DFT results

orthorhombic W4ReMo3Sn4 (#38)
functional: hybrid DFT (HSE06)
computed band gap: 0.00 eV

monoclinic In8Al2As8BiSb (#6)
functional: HSE12
computed band gap: 0.44 eV

orthorhombic CdHg2ZnS4 (#40)
functional: DFT (PBEsol)
computed band gap: 0.26 eV

In2Au4SbBi (Cccm)
functional: DFT (PBEsol)
computed band gap: 0.00 eV